DFT results

HSE06 ΔSCF on r2SCAN geometries run on zinc-blende CdTe (F-43m), Au on Cd's site, charge -1, atom: Te with 1 Au at 2.75 Å and 3 Cd at 2.81 Å, 2.7 Å from the defect (remark: such values missed their lab check, which had only other elements) finished: core-level Te 3d binding-energy shift (relative to the perfect crystal) = -0.44 eV